Calculated properties

Pb4SSeTe2 (R3m) was studied in r²SCAN, where its lattice constant a equals 4.458 Å, its lattice constant c equals 43.61 Å, its density equals 7.929 g/cm³ and its mean distance to the nearest neighbour equals 3.124 Å.
Within SCAN+rVV10, Mg₂Si₂As₃P (C2) is found to have a mean electron mass of 0.34 electron masses.